Computed values

Ge₂LaNi₂ [#139], (1 0 0)-oriented surface, 6.2 Å thick film | r2SCAN | surface energy per unit area: 1.4 J/m2
PbZn [#221], (1 1 0)-oriented surface, 12.9 Å thick film | PBE | surface energy per unit area: 0.4 J/m2
S₂Sn [#122], (1 1 0)-oriented surface, 5.7 Å thick film | CHGNet 0.3.0 (machine-learned potential) | surface energy per unit area: 0.1 J/m2
CdPbSSe [#160], (112̄0)-oriented surface, 4.0 Å thick film | LDA | surface energy per unit area: 0.3 J/m2